First-principles data

With HSE06 on r2SCAN geometries, we obtain for a Zn atom (bonded to 4 O; 3.27 Å from the defect) at interstitial H (charge -1; as a hydroxyl; nearest metals Zn at 2.6 Å, In at 2.6 Å, In at 2.9 Å, In at 2.9 Å and In at 3.0 Å) in amorphous indium gallium zinc oxide with an atomic ratio of In:Ga:Zn = 2:1:2 (remark: such values missed their lab check; a learned potential made the glass; it may ionize in a larger cell; metals trap two of the electrons, and in HSE06 such forms are almost never as stable as charge +1) a ⁶⁷Zn NQCC (C_Q) of -22.8 MHz.

Calculations on a Zn atom (bonded to 4 O; 2.77 Å from the defect) at interstitial H (charge -1; as H on metal; nearest metals Zn at 1.7 Å, Zn at 1.7 Å, Zn at 2.2 Å, Zn at 2.8 Å and Zn at 3.4 Å) in amorphous GaZnO_x (Ga/Zn = 1/5) with HSE06 on r2SCAN geometries (remark: such values missed their lab check; a learned potential made the glass; usually not the lowest form at this charge) yield a ⁶⁷Zn NQCC (C_Q) of 14.0 MHz.

With r2SCAN meta-GGA, we obtain for a Zn atom (neighbours O at 1.86, 1.87 and 1.97 Å; nearest metal Zn at 2.91 Å; 2.49 Å from the defect) at an O vacancy (charge +2; the missing O was bonded to 4 Zn; nearest metals Zn at 1.9 Å, Zn at 2.2 Å, Zn at 2.5 Å, Zn at 2.5 Å and Zn at 3.3 Å) in amorphous InZnO_x (In/Zn = 1/5) (remark: such values missed their lab check; a learned potential made the glass) a ⁶⁷Zn NQCC (C_Q) of 51.7 MHz and an EFG asymmetry parameter η of 0.50.

Calculations on a Zn atom (bonded to 5 O; to 4 O without the defect; 3.59 Å from the defect) at interstitial H (charge -1; as H on metal; nearest metals Ga at 1.6 Å, Zn at 1.7 Å, Zn at 2.8 Å, Ga at 3.1 Å and Zn at 3.4 Å) in amorphous GaZnO_x (Ga/Zn = 1/2) with r2SCAN meta-GGA (remark: such values missed their lab check; a learned potential made the glass; usually not the lowest form at this charge; includes a lasting rearrangement of the glass; the sign means little, as η is near 1) yield a ⁶⁷Zn NQCC (C_Q) of -21.2 MHz and an EFG asymmetry parameter η of 0.92.

Calculations on a Zn atom (bonded to 5 O; 3.18 Å from the defect) at an O vacancy holding two H (charge +2; as one H on metal and a hydroxyl; the missing O was bonded to 2 In and 2 Zn; nearest metals Zn at 1.9 Å, In at 2.4 Å, Zn at 2.7 Å, In at 2.7 Å and Zn at 3.1 Å) in amorphous InZnO_x (In/Zn = 1/2) with HSE06 on r2SCAN geometries (remark: such values missed their lab check; a learned potential made the glass) yield a ⁶⁷Zn NQCC (C_Q) of -21.5 MHz.